amorphous In-Ga oxide (In:Ga = 1:2), Ga atom (bonded to 4 O; 1.91 Å from the defect) at an O vacancy (charge +2; the missing O was bonded to 2 Ga; nearest metals Ga at 1.9 Å, Ga at 2.7 Å, Ga at 2.8 Å, In at 2.8 Å and Ga at 3.1 Å); LAK on r2SCAN geometries (remark: such values missed their lab check; a learned potential made the glass); quadrupole coupling C_Q of ⁷¹Ga: -14.6 MHz